r²SCAN+rVV10 predicts that Ir(111) on Ta2O5(110) (B-type pentoxide structure) (remark: this method failed a lab check: a work of adhesion's change between two substrates) has a W$_{sep}$ of 1.39 J/m^2, a W$_{ad}$ (capped at 2γ_metal) of 1.39 J/m^2 and a θ$_c$ of 121 deg.

r²SCAN+rVV10 predicts that a Sb$_2$S$_3$ (100)/BaMg$_2$As$_2$ (0001) stack has a W$_{sep}$ of 0.478 J/m^2, a minimum atom–atom distance between film and substrate of 2.50 angstrom and an interface dipole Δ of 0.620 eV.

r²SCAN+rVV10 predicts that a Ta (110)/Bi$_{12}$SiO$_{20}$ (110) stack, lattice match 2 (remark: this method failed a lab check: work of separation) has a W$_{sep}$ of 3.43 J/m^2.

r²SCAN+rVV10 gives a VH$_2$ (110)/Ba$_3$W$_2$O$_9$ (01-12) stack (remark: this method failed a lab check: work of separation) a W$_{sep}$ of 0.916 J/m^2.

r²SCAN+rVV10 gives R-3m Sr3P2O8(01-12) on F-43m GaSb(110) a W$_{sep}$ of 0.388 J/m^2, a minimum atom–atom distance between film and substrate of 1.99 angstrom and an interface dipole Δ of -0.943 eV.

r²SCAN+rVV10 predicts that a PdS$_2$ (001)/Si (110) stack, lattice match 2 has a W$_{sep}$ of 1.13 J/m^2, a minimum atom–atom distance between film and substrate of 2.16 angstrom and an interface dipole Δ of 0.0872 eV.

r²SCAN+rVV10 gives P-31m CdAs2O6(10-10) on Pnma Mg2SiO4(010), fit 2 a W$_{sep}$ of 1.98 J/m^2, a minimum atom–atom distance between film and substrate of 1.91 angstrom and an interface dipole Δ of 3.59 eV.

r²SCAN+rVV10 predicts that an AlN (10-10)/hexagonal GaN (10-10) stack has a W$_{sep}$ of 4.43 J/m^2, a minimum atom–atom distance between film and substrate of 1.88 angstrom and an interface dipole Δ of -0.437 eV.

r²SCAN+rVV10 gives a TiRu (100)/Cu$_2$ZnGeTe$_4$ (001) stack (remark: this method failed a lab check: work of separation) a W$_{sep}$ of 2.97 J/m^2.

r²SCAN+rVV10 gives a BiGaO$_3$ (100)/Sr$_3$SiO$_5$ (110) stack, lattice match 2 a W$_{sep}$ of 1.38 J/m^2, a minimum atom–atom distance between film and substrate of 2.04 angstrom and an interface dipole Δ of 1.03 eV.

r²SCAN+rVV10 gives a NiGe (001)/Ag$_2$ZnSnS$_4$ (001) stack (remark: this method failed a lab check: work of separation) a W$_{sep}$ of 1.04 J/m^2.

r²SCAN+rVV10 predicts that P4/nmm SrHCl(001) on P4/nmm PbClF(001), fit 2 has a W$_{sep}$ of 0.181 J/m^2, a minimum atom–atom distance between film and substrate of 3.32 angstrom and an interface dipole Δ of -0.0293 eV.

r²SCAN+rVV10 predicts that a PbI$_2$ (0001)/InSb (111)A stack has a W$_{sep}$ of 0.251 J/m^2, a minimum atom–atom distance between film and substrate of 3.47 angstrom and an interface dipole Δ of -0.186 eV.

r²SCAN+rVV10 gives a Nb$_3$Te (110)/SrAl$_4$O$_7$ (001) stack (remark: this method failed a lab check: work of separation) a W$_{sep}$ of 1.91 J/m^2.

r²SCAN+rVV10 predicts that the CoAl (110)/V$_2$C (111) interface has a W$_{sep}$ of 3.44 J/m^2, a W$_{ad}$ (capped at 2γ_metal) of 3.44 J/m^2, a θ$_c$ of 73.2 deg and an interfacial separation of 1.59 angstrom.

r²SCAN+rVV10 gives a Pa (101)/SrCaSi (001) stack (remark: this method failed a lab check: work of separation) a W$_{sep}$ of 1.53 J/m^2.